## thermal ALD of Ni2Si on Ni-terminated δ-Ni2Si(100) (axes b < a < c) from Ni(iPr-dad)2, then SiH3N(CH3)2, doses: 10 Pa for 2 s then 100 Pa for 10 s, with 5 s purges, iPr-dad: 1,4-diisopropyl-1,4-diazabutadiene
a mean-field microkinetic model on optB88-vdW//rev-vdW-DF2 (worse than guessing on published processes) results
remark: this model missed its lab check; growth from the precursor alone may be false; the model has no sink for the precursor's carbon, so any that stays limits growth; saturation is unsure, as dense layers rebuild the surface; unlimited, CVD-like growth from an endless supply of gas, off the film's composition, with solid C favoured
net Ni growth per cycle (400 °C): 250 atoms/nm²
net Si growth per cycle (400 °C): 490 atoms/nm²

## NiSi-on-NiSi(111) ALD (thermal, Ni/Si-terminated starting surface, CpNiNO → Si₃H₈), doses: 10 Pa for 2 s then 100 Pa for 10 s, with 5 s purges
a mean-field microkinetic model on optB88-vdW//rev-vdW-DF2 (worse than guessing on published processes) results
remark: this model missed its lab check; the model has no sink for the precursor's carbon, so any that stays limits growth; saturation is unsure, as dense layers rebuild the surface; no growth of NiSi, with solid SiO2 favoured; that may be false, as this functional puts deposition too far uphill; not yet steady
net Ni growth per cycle (300 °C): 0.00 atoms/nm²
net Si growth per cycle (300 °C): 0.00 atoms/nm²